AlBN2 in Pmm2, no. 25 was studied in SevenNet-l3i5 (machine-learned potential) (remark: doubtful: it includes the strain energy of another functional's geometry), where its formation energy per atom equals -0.84 eV/atom.
ScIn2GaO6 in R3, no. 146 was studied in DFT-r2SCAN (remark: doubtful: it includes the strain energy of another functional's geometry), where its formation energy per atom equals -2.36 eV/atom.
Within DFT (LDA), ZrSi5C6 in P3m1, no. 156 is found to have a formation energy per atom of -0.12 eV/atom.
Within MACE-MPA-0 (machine-learned potential), GeTiO4 in P-6m2, no. 187 is found to have a formation energy per atom of -2.45 eV/atom.